Simulation summary

With r2SCAN+rVV10, we obtain for Sr2SiS4 in Pnma an energy offset between the first and second valence bands of 0.00 eV.
Calculations on AgP15 in P-1 with hybrid DFT (HSE06) yield a calculated minimum direct energy gap of 1.83 eV and a calculated E_gap with SO coupling of 1.64 eV.